Q: What does HSE06 give for Gd2MgZrO6 (R3)?
A: The total (electronic + ionic) dielectric constant is 16.9.

Task: estimate the r2SCAN+U, with PBEsol+U's ε∞ result for NaDyCu6O8 (No. 200).
Answer: total (electronic + ionic) dielectric constant 14.3

Task: estimate the PBE0 result for Ba4SrO5 (I4/m).
Answer: total (electronic + ionic) dielectric constant 52.5

Task: estimate the HSE06 result for Sc2ZrO5 (No. 63).
Answer: total (electronic + ionic) dielectric constant 13.0